NiPtRu2Si4 (#6) by PET-OMat-S (machine-learned potential) → bulk modulus 186 GPa